- GaAl2N2Sb in I-4m2: GGA-PBEsol average DOS within approximately ±0.2 eV of the Fermi level 0.460 states/eV per atom, directionally averaged bare plasma frequency 5.368 eV, ħω_p,ab 6.274 eV, ωp ∥ c 2.775 eV, directionally averaged resistivity–mean free path product 13.49 10⁻¹⁶ Ω m², ab-plane ρ × λ 11.34 10⁻¹⁶ Ω m²
- ZrNBr in Pmmn, #59: HSE06+D3(BJ) calculated minimum direct band gap 2.918 eV
- BaZn2Si in R-3m, #166: GGA-PBEsol C13 28.88 GPa, C33 65.84 GPa, C44 25.34 GPa, directionally averaged bare plasma frequency 4.790 eV, ħω_p,ab 5.013 eV, ωp ∥ c 4.310 eV
- TiPtS2Se2 in P-3m1, #164: HSE06+D3(BJ) C44 33.57 GPa, Poisson's ratio νH in the Hill approximation 0.202
- ordered InP0.75Sb0.25 in P-43m, #215: GFN1-xTB (tight binding) empirically estimated Vickers hardness 1.892 GPa, longitudinal wave speed cL in a polycrystal 3.995 km/s, polycrystalline shear wave velocity 1.590 km/s, θD^el 176.2 K
- Zr2Pt2GaAs in I-42d, #122, on the lattice of Zr2Pt2GaSb: HSE calculated bandgap 1.4 eV
- MgTeO4 in I-4, #82: HISS average electron effective mass 0.67 m_0
- CsKRbBiF6 in R3, #146: rMS-RPBEl (remark: doubtful) directionally averaged hole effective mass (harmonic mean) 4.458 m_0
- Li4RaSb2 in R-3m, #166: HSE atomic volume 25 Å^3/atom
- AgGaSiSe4 in I-4: r2SCAN+D3(BJ) (remark: doubtful: it includes the strain energy of another functional's geometry) formation enthalpy -0.5 eV atom⁻¹
- Cs2ZnI3Cl in Immm, #71: r²SCAN calculated bandgap 2.1 eV
- Hf2ZrTi3N6 in C2/m, #12, +0.8% uniaxial strain along [100]: HSE calculated bandgap 0.0 eV